{"compound": "tetragonal Sr4Pt2Cd6AlGa7", "space_group": "I-42m, no. 121", "method": "PBEsol", "remark": "doubtful: the cell and its end members may not have kept one structure", "formation energy referenced to the P-4m2 phases of Sr2PtCd3Ga4 and Sr2PtCd3Al4 [meV atom⁻¹]": 3.654}